Simulation summary

At the r2SCAN level, RhKCs2F6 (Fm-3m) shows a static relative permittivity of 6. At the PBEsol level, CdAu2SiSe3Te (Cm) (remark: doubtful: the gap is so narrow that the bands may be crossed or inverted) shows a calculated bandgap of 0.0 eV.